First-principles data

Compound, Space group, Case, Method, Remark, Result
tetragonal HfSiO4 (hafnium silicate), I41/amd, "yttrium–boron defect pair (Y_{Hf}–B_{Si}), in its lowest form at each charge", DD-r2SCAN, the supercell may bias an open shell's anisotropy; not checked against measurements, "slope of the formation energy with tensile biaxial strain in the (001) plane (charge -1, Fermi level at the valence band top) -54 meV/%; slope of the formation energy with tensile strain under uniaxial stress along [100] (charge -1, Fermi level at the valence band top, minimum over orientations) -31 meV/%; slope of the formation energy with tensile strain under uniaxial stress along [100] (charge -1, Fermi level at the valence band top, maximum over orientations) -20 meV/%"
monoclinic hafnium oxide, -, "niobium–fluorine defect pair (Nb_{Hf}–F_{O}), in its lowest form at each charge", DD-r2SCAN, the supercell may bias an open shell's anisotropy; not checked against measurements, "slope of the formation energy with tensile biaxial strain in the (001) plane (charge +1, Fermi level at the valence band top) 32 meV/%; slope of the formation energy with tensile strain under uniaxial stress along [100] (charge +1, Fermi level at the valence band top) 32 meV/%"